Simulation summary

tialite (TiAl₂O₅), -2.4% [010] uniaxial strain
functional: r²SCAN+D3(BJ)-ATM
average electronic part of the relative permittivity: 3.849
orientationally averaged refractive index in the long-wavelength limit: 1.962
expt.: unstrained TiAl2O5 (Cmcm): refractive index 2.025 (at 589 nm, least principal value)

rhombohedral In₃LuC₆N₁₂ [#146]
functional: DFT-r2SCAN
average electronic part of the relative permittivity: 3.769
orientationally averaged refractive index in the long-wavelength limit: 1.941
refractive index difference n_e − n_o: 0.566

tetragonal CuPS₃ [#136], +2.4% [001] uniaxial strain
functional: DFT-PBEsol
remark: doubtful
average electronic part of the relative permittivity: 7.701
orientationally averaged refractive index in the long-wavelength limit: 2.775

monoclinic BiTaO₅ [#15], same cell size and shape as VBiO₅
functional: DFT-PBEsol
remark: doubtful
average electronic part of the relative permittivity: 4.460
orientationally averaged refractive index in the long-wavelength limit: 2.112

Rb2TeSOF4 [Cm]
functional: DFT-r2SCAN
average electronic part of the relative permittivity: 2.497
orientationally averaged refractive index in the long-wavelength limit: 1.580

monoclinic InAg₅F₈ [#12]
functional: DFT-r2SCAN
remark: doubtful
average electronic part of the relative permittivity: 3.119
orientationally averaged refractive index in the long-wavelength limit: 1.766

rhombohedral PbB₂HfSe₆ [#148]
functional: DFT-r2SCAN
average electronic part of the relative permittivity: 8.943
orientationally averaged refractive index in the long-wavelength limit: 2.990

tetragonal ZnAuAgCl₄ [#82]
functional: PBEsol+D3(BJ)
average electronic part of the relative permittivity: 4.018
orientationally averaged refractive index in the long-wavelength limit: 2.004

monoclinic Ca₃SrCl₄Br₄ [#8]
functional: DFT-PBEsol
average electronic part of the relative permittivity: 3.256
orientationally averaged refractive index in the long-wavelength limit: 1.804

tetragonal Rb₂SeCl₄Br₂ [#139]
functional: PBEsol+D3(BJ)-ATM
average electronic part of the relative permittivity: 4.313
orientationally averaged refractive index in the long-wavelength limit: 2.077
refractive index difference n_e − n_o: 0.159

tetragonal Ti₂N₂O [#139]
functional: DFT-PBEsol
remark: doubtful
average electronic part of the relative permittivity: 9.809
orientationally averaged refractive index in the long-wavelength limit: 3.132

hexagonal AuCs₃O [#194]
functional: DFT-r2SCAN
average electronic part of the relative permittivity: 4.236
orientationally averaged refractive index in the long-wavelength limit: 2.058

SrLa2Te2F4 [I4/mmm], on the lattice of SrLa2Se2F4
functional: DFT-r2SCAN
remark: doubtful
average electronic part of the relative permittivity: 6.072
orientationally averaged refractive index in the long-wavelength limit: 2.464

orthorhombic LiSiNO [#59], same cell size and shape as LiTiNO
functional: DFT-r2SCAN
average electronic part of the relative permittivity: 4.218
orientationally averaged refractive index in the long-wavelength limit: 2.054

monoclinic YLuO₃ [#10]
functional: DFT-PBEsol
average electronic part of the relative permittivity: 4.564
orientationally averaged refractive index in the long-wavelength limit: 2.136

Mg3HgZn2S2Se4 [P1]
functional: DFT-PBEsol
average electronic part of the relative permittivity: 6.165
orientationally averaged refractive index in the long-wavelength limit: 2.483

rhombohedral Sr₄OSe₃ [#166]
functional: r²SCAN+D3(BJ)
remark: doubtful: differences from other cells or methods may come from unequal k-meshes, smearings or other settings
average electronic part of the relative permittivity: 4.637

rhombohedral Mg₂Cd₃SeTe₄ [#160]
functional: DFT-PBEsol
remark: doubtful
average electronic part of the relative permittivity: 7.283
average lattice thermal conductivity at room temperature: 4.079 W/mK
basal-plane (⊥ c) lattice thermal conductivity at room temperature: 4.399 W/mK
c-axis κ_lat at room temperature: 3.440 W/mK
mean phonon thermal conductivity κ_ph at room temperature, excluding phonon-isotope scattering: 4.156 W/mK
orientationally averaged refractive index in the long-wavelength limit: 2.699

GaSiO3 [P-31m]
functional: HLE16
average electronic part of the relative permittivity: 3.074
orientationally averaged refractive index in the long-wavelength limit: 1.753
refractive index difference n_e − n_o: 0.068

monoclinic SrNa₂Br₄ [#12]
functional: DFT-PBEsol
average electronic part of the relative permittivity: 2.905
orientationally averaged refractive index in the long-wavelength limit: 1.704

AlAs
functional: PBEsol+D4
average electronic part of the relative permittivity: 9.417
orientationally averaged refractive index in the long-wavelength limit: 3.069
refractive index difference n_e − n_o: 0.000
expt.: electronic permittivity 8.16 (zincblende), refractive index 3.2 (sphalerite, at 540 nm)

tetragonal ordered Sn₀.₇₅Ge₀.₂₅O₂ [#115], at a pressure of 5 GPa
functional: DFT (LDA)
average electronic part of the relative permittivity: 3.892
orientationally averaged refractive index in the long-wavelength limit: 1.973
refractive index difference n_e − n_o: 0.014

La2Hf2O7 [C2/m]
functional: r²SCAN+D3(BJ)-ATM
average electronic part of the relative permittivity: 3.503
orientationally averaged refractive index in the long-wavelength limit: 1.872

monoclinic Zn₂Ca₂SeS₃ [#5]
functional: r²SCAN+D3(BJ)
average electronic part of the relative permittivity: 5.133
orientationally averaged refractive index in the long-wavelength limit: 2.265

Mg2HgZnSe4 [Pmm2]
functional: r²SCAN+D3(BJ)
average electronic part of the relative permittivity: 5.932
orientationally averaged refractive index in the long-wavelength limit: 2.436

orthorhombic AgCs₂As [#63]
functional: DFT-r2SCAN
average electronic part of the relative permittivity: 6.167
orientationally averaged refractive index in the long-wavelength limit: 2.483

Rb3SbF6 [R3]
functional: r²SCAN+D4
average electronic part of the relative permittivity: 2.235
orientationally averaged refractive index in the long-wavelength limit: 1.495
refractive index difference n_e − n_o: -0.024

rhombohedral In₄SiGe₃O₁₄ [#166]
functional: DFT-r2SCAN
average electronic part of the relative permittivity: 4.191
orientationally averaged refractive index in the long-wavelength limit: 2.047
refractive index difference n_e − n_o: 0.021

tetragonal MgB₂Se₄ [#87]
functional: DFT-PBEsol
average electronic part of the relative permittivity: 6.984
orientationally averaged refractive index in the long-wavelength limit: 2.643

orthorhombic LiNaCs₂TeSe [#24]
functional: DFT-r2SCAN
average electronic part of the relative permittivity: 3.966
orientationally averaged refractive index in the long-wavelength limit: 1.992

monoclinic ScInGe₂O₇ [#5]
functional: r²SCAN+D3(BJ)
average electronic part of the relative permittivity: 3.583
orientationally averaged refractive index in the long-wavelength limit: 1.893

tetragonal Al₄Ga₃Sb₇ [#119]
functional: DFT-PBEsol
remark: doubtful
average electronic part of the relative permittivity: 14.36
average lattice thermal conductivity at room temperature: 26.00 W/mK
basal-plane (⊥ c) lattice thermal conductivity at room temperature: 29.28 W/mK
mean phonon thermal conductivity κ_ph at room temperature, excluding phonon-isotope scattering: 26.47 W/mK
orientationally averaged refractive index in the long-wavelength limit: 3.789